DFT results

HSE06 gives the (110) face of Na3SbO3 [I-43m, #217] (top layer Na, then O and Sb, from the bulk band edges) a conduction band minimum below the vacuum level of 0.8 eV.
r2SCAN predicts that the (0001) face of LiRuF6 [R-3, #148] (top layer half a plane of Li, then 3 F, from the bulk band edges) has a conduction band minimum below the vacuum level of 7.5 eV.
r2SCAN gives the (100) surface of AgPd(SO4)2 [C2/m] (ending in O over O and S, from the bulk band edges) a conduction band minimum below the vacuum level of 7.5 eV.
HSE06 gives the (100) face of Sr(XeF2)3(PF6)2 [C2/m, #12] (top layer 2 F (out of 3 F), then 2 Xe and F, from the bulk band edges) a conduction band minimum below the vacuum level of 4.9 eV.
HSE06 gives the (011) surface of Ge(SeO3)2 [P21/c] (ending in O over Se and O, from the bulk band edges) a conduction band minimum below the vacuum level of 2.8 eV.
r2SCAN predicts that the (110) face of Sr6Pt(CN2)2N3 [P21212, #18] (top layer Sr, then N, Sr, N and 2 N, from the bulk band edges) has a conduction band minimum below the vacuum level of 1.9 eV.
HSE06 predicts that the (010) face of Ba4Sb2SiSe11 [Cmc21, #36] (top layer Si, then 2 Se and Se, from the bulk band edges) has a conduction band minimum below the vacuum level of 3.8 eV.
r2SCAN+rVV10 gives the (101) surface of Ba3Al2P4 [Pnma] (ending in 2 Ba over Ba, from the bulk band edges) a conduction band minimum below the vacuum level of 1.4 eV.
r2SCAN gives the (102) face of BaBi2Nb2O9 (barium bismuth niobate) [I4/mmm, #139] (top layer NbO3, then Bi, from the bulk band edges) a conduction band minimum below the vacuum level of 2.7 eV.
HSE06 predicts that the (001) face of MgZn3S4 [Pm, #6] (top layer ZnS, then MgS, from the bulk band edges) has a conduction band minimum below the vacuum level of 3.6 eV.
HSE06 gives the (100) face of LaCu7O12 [Im-3, #204] (top layer half a plane of O, then LaCu3O4, from the bulk band edges) a conduction band minimum below the vacuum level of 4.9 eV.
HSE06 gives the (01-1) face of Ba3Mo2O2(PO4)4 [P-1, #2] (top layer O (out of BaO2P), then O, BaOP (out of BaO2P) and 2 O, from the bulk band edges) a conduction band minimum below the vacuum level of 3.9 eV.
r2SCAN+rVV10 predicts that the (01-1) face of C18H16CdN14O2 [P-1, #2] (top layer H2N, then HN, from the bulk band edges) has a conduction band minimum below the vacuum level of 2.8 eV.
r2SCAN predicts that the (110) face of Ag2AlBSe4 [I-4, #82] (top layer Se, then AgAl, from the bulk band edges) has a conduction band minimum below the vacuum level of 3.9 eV.
HSE06 predicts that the (001) face of Zn2SnGeP4 [I-4, #82] (top layer half a plane of P, then ZnGe, from the bulk band edges) has a conduction band minimum below the vacuum level of 4.0 eV.
HSE06 gives the (010) surface of CsEuBr3 [Pnma] (ending in CsBr over Br, from the bulk band edges) a conduction band minimum below the vacuum level of 0.9 eV.